compound, symmetry, case, theory, average distance from each atom to its closest neighbor [Å], z_max − z_min of the slab's atomic positions [Å], closest atom–atom distance [Å]
Mg10CdPb, P-62m, "(10-10) surface, 14.3 Å film", PBEsol, 3.075, 12.86, 2.983
B20 rhodium monogermanide, -, "(001) slab, 12.1 Å film", PBEsol, 2.482, 10.36, 2.454
Cd5Se2Te3, I-4m2, "(100) surface, 4.5 Å film", PBEsol, 2.641, 2.872, 2.555
carborundum (SiC), P6_3/mmc, "(10-10) slab, 7.4 Å film", PBEsol, 1.986, 6.386, 1.960